crystal & space group & case & theory & a-axis lattice constant [Å] & lattice constant c [Å] & density ρ [g cm⁻³] & average nearest-neighbour interatomic distance [Å] & minimum first-shell coordination distance d$_{min}$ of Pb [Å] & maximum distance from Pb to its first-shell neighbors [Å] \\
\hline
PbSnSe2 & R-3m & at 4 GPa & GGA-PBEsol & 4.170 & 20.45 & 7.827 & 2.933 & 2.985 & 2.985 \\